{"compound": "Pd5Cd", "space_group": "C2/m", "method": "SevenNet-0 (machine-learned potential)", "bulk modulus [GPa]": 143}
{"compound": "Mo4CoGaSe8", "space_group": "F-43m, #216", "method": "PET-OMat-S (machine-learned potential)", "bulk modulus [GPa]": 96}
{"compound": "ZrTiAs2Te2", "space_group": "Imm2, #44", "method": "SevenNet-l3i5 (machine-learned potential)", "bulk modulus [GPa]": 72}
{"compound": "Ra2PbTeO6", "space_group": "Fm-3m, #225", "method": "DFT-PBEsol", "bulk modulus [GPa]": 108}
{"compound": "MgTe", "space_group": "Cmc2_1, #36", "method": "DFT (LDA)", "bulk modulus [GPa]": 40}
{"compound": "Zr3Mn3Ge2Si", "space_group": "P-62m", "method": "MACE-MPA-0 (machine-learned potential)", "bulk modulus [GPa]": 122}
{"compound": "AuCuSeS3", "space_group": "P2_1/m, #11", "method": "PET-MAD-S 1.6 (machine-learned potential)", "bulk modulus [GPa]": 40}
{"compound": "YIrBi", "space_group": "P-62m", "method": "PET-OMat-S (machine-learned potential)", "bulk modulus [GPa]": 107}
{"compound": "Ca3Ni7Si2", "space_group": "R-3m, #166", "method": "DFT (r2SCAN)", "bulk modulus [GPa]": 108}
{"compound": "ScNb2Rh9", "space_group": "P4/mmm, #123", "method": "MACE-MPA-0 (machine-learned potential)", "bulk modulus [GPa]": 227}
{"compound": "Cd2HgSSe2", "space_group": "P3m1, #156", "method": "DFT-PBEsol", "bulk modulus [GPa]": 54}
{"compound": "ordered AlP0.5As0.5", "space_group": "Pca2_1, #29", "method": "PET-OMat-S (machine-learned potential)", "bulk modulus [GPa]": 72}
{"compound": "Sr4O3", "space_group": "P-43m", "method": "N12", "bulk modulus [GPa]": 44}
{"compound": "V3SiC", "space_group": "Pnma, #62", "method": "PET-OMAD-S (machine-learned potential)", "bulk modulus [GPa]": 211}
{"compound": "ordered Cd0.6Zn0.4Te", "space_group": "Cm, #8", "method": "DFT-PBEsol", "bulk modulus [GPa]": 44}
{"compound": "Ag3VTe4", "space_group": "P-43m, #215", "method": "PET-OMAD-S (machine-learned potential)", "bulk modulus [GPa]": 14}